Calculated properties

| compound | symmetry | case | method | result |
|---|---|---|---|---|
| AgCuAl | I4mm | (100) surface, 7.9 Å film | PBE | average nearest-neighbour interatomic distance 2.582 Å; geometric slab thickness excluding atomic radii 6.423 Å; shortest interatomic distance d<sub>min</sub> 2.489 Å |
| SSnTe | P3m1, No. 156 | 2D slab, 2 layers | PBE+D3(BJ) | average nearest-neighbour interatomic distance 2.736 Å; thickness d from the bottommost to the topmost atom 9.556 Å; avg. interlayer spacing 6.391 Å |
| TaPtS3Se | Pm | sheet, 1 layer | PBE+D3(BJ) | average nearest-neighbour interatomic distance 2.433 Å; thickness d from the bottommost to the topmost atom 3.269 Å; unit cell dimension a 3.429 Å; unit-cell edge length b 5.897 Å |
| SSe<sub>2</sub>TeZr<sub>2</sub> | Pm, No. 6 | 2D slab, 2 layers | PBE+D3(BJ) | average nearest-neighbour interatomic distance 2.648 Å; thickness d from the bottommost to the topmost atom 9.791 Å; avg. interlayer spacing 6.265 Å |